First-principles data

| compound | symmetry | theory | result |
|---|---|---|---|
| RuW4 | I4/m | PBEsol | elastic constant C33 466.6 GPa; elastic constant C44 150.5 GPa; Drude plasma energy (mean over directions) 5.758 eV; Drude plasma energy (in the basal plane) 5.397 eV; Drude plasma energy (along c) 6.420 eV; resistivity times mean free path, ρλ (mean over directions) 7.503 10⁻¹⁶ Ω m² |
| W3MoSi8 | P4/mmm | PBEsol | elastic constant C33 550.8 GPa; elastic constant C44 209.4 GPa; Poisson's ratio (Hill average) 0.168; longitudinal speed of sound in a polycrystal 7.362 km/s; transverse speed of sound in a polycrystal 4.652 km/s; elastic Debye temperature 642.6 K |
| Hf2ScN3 | P-3m1 | HSE06 | elastic constant C33 486.2 GPa; elastic constant C44 192.3 GPa; Poisson's ratio (Hill average) 0.214; longitudinal speed of sound in a polycrystal 6.857 km/s; transverse speed of sound in a polycrystal 4.135 km/s; elastic Debye temperature 603.9 K |
| CoRu3Nb2 | R-3m | r2SCAN | elastic constant C33 445.5 GPa; elastic constant C44 100.8 GPa; Poisson's ratio (Hill average) 0.330; longitudinal speed of sound in a polycrystal 6.273 km/s; transverse speed of sound in a polycrystal 3.157 km/s; elastic Debye temperature 430.7 K |
| GePdNi2Si2 | P4mm | PBEsol | elastic constant C33 291.9 GPa; elastic constant C44 18.13 GPa; Drude plasma energy (mean over directions) 5.187 eV; Drude plasma energy (in the basal plane) 5.392 eV; Drude plasma energy (along c) 4.750 eV; resistivity times mean free path, ρλ (mean over directions) 10.33 10⁻¹⁶ Ω m² |
| NiPd2IrGe2 | P-4m2 | PBEsol | elastic constant C33 328.1 GPa; elastic constant C44 37.29 GPa; Drude plasma energy (mean over directions) 3.971 eV; Drude plasma energy (in the basal plane) 4.220 eV; Drude plasma energy (along c) 3.419 eV; resistivity times mean free path, ρλ (mean over directions) 15.87 10⁻¹⁶ Ω m² |